formula, case, method, remark, result
reaction Ru(EtCp)(dmpd)* → Ru(dmpd)* + (EtCp)* on Ru(0001) precovered with 10.1 H per nm², "1.59 nm² cell, dmpd: 2,4-dimethylpentadienyl", harmonic transition-state theory on optB88-vdW//rev-vdW-DF2, "the same calculation in rev-vdW-DF2 missed its lab check on clean surfaces' barriers; the layer rearranges into a higher form than its reference, and a lower one may exist; the search may have missed a lower arrangement of the layer; any barrier to entering the layer is left out; DFT didn't follow the whole path; the saddle is mainly another motion than the bond's breaking; may be too fast, as any rise to the separated fragments isn't counted", decadic logarithm of the reactive sticking coefficient at 300 °C in the absence of blocking by the layer -6.6
Mo(C₆H₆)₂(a) → Mo(C₆H₆)(a) + C₆H₆(a) on Mo(110) precovered with 4.6 × 10¹⁴ NH/cm², cell cross-section 1.75 nm^2, harmonic transition-state theory on rev-vdW-DF2, "this method missed its lab check on clean surfaces' barriers; any barrier to entering the layer is left out; the saddle is mainly another motion than the bond's breaking; may be too fast, as any rise to the separated fragments isn't counted", decadic logarithm of the reactive sticking coefficient at 300 °C in the absence of blocking by the layer -0.5
reaction Rh(acac)3* → Rh(CH3C(O)CHC(CH2)O)(acac)2* + H* on Rh(111) precovered with 5.1 H per nm², "1.57 nm² cell, acac: acetylacetonate", harmonic transition-state theory on r2SCAN+rVV10//rev-vdW-DF2, "the same calculation in rev-vdW-DF2 missed its lab check on clean surfaces' barriers; any barrier to entering the layer is left out; the slab's lower magnetic state isn't used; may be too fast, as any rise to the separated fragments isn't counted", decadic logarithm of the reactive sticking coefficient at 300 °C in the absence of blocking by the layer 0.0
reaction Cu(hfac)(vtms)* → Cu(vtms)* + hfac* on Al-terminated θ-CuAl2(001) precovered with 21.9 Cu per nm², "1.83 nm² cell, hfac: hexafluoroacetylacetonate, vtms: vinyltrimethylsilane, SiC5H12", harmonic transition-state theory on RPBE//rev-vdW-DF2, "the saddle has no imaginary mode on a rigid slab; the surface itself rearranges; counts from the reactant's rearranged layer; the layer is metastable; may be too fast, as any rise to the separated fragments isn't counted", common logarithm of the reaction probability per molecule striking the surface from the gas at 300 °C -7.3